Computed values

OFR2 predicts that Sc2Te5S (Cm) (remark: doubtful: it includes the strain energy of another functional's geometry) has an enthalpy of mixing ΔH_mix from the Cmcm end members ScTe3 and ScS3 of 31.77 meV/atom.